{"compound": "KNi5TlS2", "space_group": "P4/mmm", "method": "PBE", "V/N [A^3/atom]": 16.2}
{"compound": "Zn2ZrTiN4", "space_group": "Pm", "method": "r2SCAN", "V/N [A^3/atom]": 11.5}
{"compound": "BaCu", "space_group": "R-3m", "method": "r²SCAN+rVV10", "V/N [A^3/atom]": 34.8}
{"compound": "tetragonal barium tungstate", "method": "r2SCAN", "V/N [A^3/atom]": 16.8}
{"compound": "HgZnO2", "space_group": "P42/mmc", "method": "r²SCAN+rVV10", "V/N [A^3/atom]": 16.0}
{"compound": "MgSnI₄", "space_group": "P2/c", "method": "r²SCAN+rVV10", "V/N [A^3/atom]": 37.8}
{"compound": "BaPH", "space_group": "P2₁/m", "method": "r²SCAN+rVV10", "V/N [A^3/atom]": 24.5}
{"compound": "NdRhIr₂B₂", "space_group": "Cmmm", "method": "r2SCAN", "V/N [A^3/atom]": 13.6}